Computed values

* 4H-SiC (P63mc), Au on C's site, on the 2b site with 4 Si neighbours at a mean 1.88 Å: DD-RSH-CAM (remark: spin-orbit coupling matters here, and is left out; less sure for a partly filled d or f shell) transition level above valence band (+3/+2) 1.25 eV, transition level below conduction band (+3/+2) 2.08 eV, transition level above valence band (+2/+1) 1.75 eV, transition level below conduction band (+2/+1) 1.59 eV, transition level above valence band (+1/0) 2.43 eV, transition level below conduction band (+1/0) 0.91 eV
* gaseous dichloro(methyl)aluminium (AlMeCl2), Cl atom (bonded to Al; one of 2 alike), isolated molecule: r2SCAN ΔSCF on r2SCAN+rVV10 geometries (remark: its lab check passed, but lacked some of these elements) core-level Cl 2p3/2 binding energy (from the vacuum level, calibrated to one measured line) 205.89 eV, core-level Cl 2p3/2 binding-energy shift (relative to Cl bonded to H in gaseous HCl) -1.50 eV, initial-state part of the Cl 2p3/2 shift (relative to Cl bonded to H in gaseous HCl) -0.50 eV, final-state (screening) part of the Cl 2p3/2 shift (relative to Cl bonded to H in gaseous HCl) -1.00 eV